First-principles data

1. MnFePd3Ni3 (space group P-4m2), +1% uniaxial strain along [110], other dimensions held: DFT (PBE) density of states within about 0.2 eV of the Fermi level 0.691 states/eV per atom, spin polarisation near the Fermi level -55.39 %, largest spin moment on one atom 3.618 μB, energy relative to the unstrained cell 1.193 meV/atom, uniaxial stress, positive in tension 2.833 GPa
2. C54-titanium disilicide: DFT (PBEsol) density of states within about 0.2 eV of the Fermi level 0.363 states/eV per atom, Drude plasma energy (mean over directions) 5.138 eV, resistivity times mean free path, ρλ (mean over directions) 12.25 10⁻¹⁶ Ω m²; vs observed: plasma energy = 4.2 eV (optical)